SrLaFeVO<sub>6</sub> (space group P1, #1) | r²SCAN+U | hole mass 3° off [1−10]: 5.1 m_e | effective mass of holes at 3° to the ab-plane normal: 36 m_e